1. the aqueous equilibrium [Sn(H2O)5]²⁺ + NH3 ⇌ [Sn(NH3)(H2O)4]²⁺ + H2O: r2SCAN-D4/SMD//B3LYP-D4 with 12 explicit outer waters (remark: the same calculation in ωB97M-V/SMD missed its lab check; the method's mean absolute error on like measurements is 2.9 log units) decadic logarithm of the complexation constant at 25 °C 1.8